Calculated properties

Calculations on a Zn atom (bonded to 4 O at 1.91 to 2.03 Å) in a-InGaZnO₄ obtained at a quenching rate of 270 K ps⁻¹ (quenched sample no. 6, free of defects) with r2SCAN with semicore states (remark: such values missed their lab check; a learned potential made the glass) yield a ⁶⁷Zn quadrupolar coupling constant C_Q of 14.2 MHz.